First-principles data

BiTlNa₂I₆ (R3, rhombohedral), neutral interstitial H atom (Hᵢ), 30-atom cell; r²SCAN; max. displacement of host atoms: 0.602 Å